Simulation summary

compound & case & method & remark & reaction threshold energy from thermochemistry at 0 K [eV] \\
\hline
gas-phase dissociative ionization e⁻ + WOCl4(NHMe2) → WCl4(NHMe2) + O⁺ + 2 e⁻ & - & B2GP-PLYP-D3(BJ)//ωB97X-D3(BJ) & not checked against measurements & 19.74 \\
dissociative ionization of gaseous MnOCl into MnCl + O⁺ + 2 e⁻ by electron impact & - & r2SCAN-D4//ωB97X-D3(BJ) & not checked against measurements & 17.95 \\
dissociative ionization of gaseous WOCl2 into WCl2 + O⁺ + 2 e⁻ by electron impact & - & B2GP-PLYP-D3(BJ)//ωB97X-D3(BJ) & not checked against measurements; a ground state's spin is unsure & 21.55 \\
gas-phase dissociative electron attachment e⁻ + SiMe3(dmae) → SiMe3⁻ + dmae & dmae: 2-dimethylaminoethoxo & PBE0-D3(BJ)//ωB97X-D3(BJ) & not checked against measurements & 3.95 \\
gas-phase dissociative ionization e⁻ + WOCl4(PMe3) → WOCl3(PMe3) + Cl⁺ + 2 e⁻ & - & r2SCAN-D4//ωB97X-D3(BJ) & not checked against measurements & 15.46 \\
the gas-phase dissociative ionization e⁻ + InClI2 → InClI + I⁺ + 2 e⁻ & - & CCSD(T)//ωB97X-D3(BJ) & not checked against measurements & 12.82 \\
the gas-phase dissociative ionization e⁻ + Ag(O2CH) → Ag⁺ + O2CH + 2 e⁻ & - & ωB97M-V//ωB97X-D3(BJ) & not checked against measurements & 10.55 \\
dipolar dissociation (DD) of an isolated TiCl3(NC4H8) molecule by electron impact to give TiCl3⁻ and isomerized NC4H8⁺ & ligand: pyrrolidino & B2GP-PLYP-D3(BJ)//ωB97X-D3(BJ) & not checked against measurements & 6.61 \\
Br⁻ + WO2Br⁺ ion-pair channel of gas-phase WO2Br2 under electron impact & - & r2SCAN-D4//ωB97X-D3(BJ) & not checked against measurements & 10.05 \\
reaction BH(OH)(g) + e⁻ → BH⁺(g) + OH⁻(g) + e⁻ & - & ωB97M-V//ωB97X-D3(BJ) & not checked against measurements & 13.56 \\
the gas-phase dissociative ionization e⁻ + GeH3(iPr) → GeH2(iPr) + H⁺ + 2 e⁻ & - & B2GP-PLYP-D3(BJ)//ωB97X-D3(BJ) & not checked against measurements & 17.10 \\
gas-phase dissociative electron attachment e⁻ + AlMe2(OSiH3) → AlMe2 + SiH3O⁻ & - & ωB97M-V//ωB97X-D3(BJ) & not checked against measurements & 2.78 \\
dissociative ionization of gaseous TeO2Br2 into TeOBr2 + O⁺ + 2 e⁻ by electron impact & - & ωB97M-V//ωB97X-D3(BJ) & not checked against measurements & 15.75 \\
the gas-phase dissociative ionization e⁻ + RuF3(NH2) → RuF2(NH2)⁺ + F + 2 e⁻ & - & CCSD(T)//ωB97X-D3(BJ) & not checked against measurements; a ground state's spin is unsure; spin-contaminated & 12.36 \\
the gas-phase dissociative electron attachment e⁻ + SnHCl → SnCl⁻ + H & - & ωB97M-V//ωB97X-D3(BJ) & not checked against measurements & 1.20 \\
gas-phase negative ion formation via e⁻ + W(O)H2 → WH2 + O⁻ & - & PBE0-D3(BJ)//ωB97X-D3(BJ) & not checked against measurements & 6.00 \\